{"compound": "YSiTe3", "space_group": "P-31m, trigonal", "method": "GGA-PBEsol", "remark": "doubtful: it includes the strain energy of another functional's geometry", "formation energy [eV per atom]": -0.8}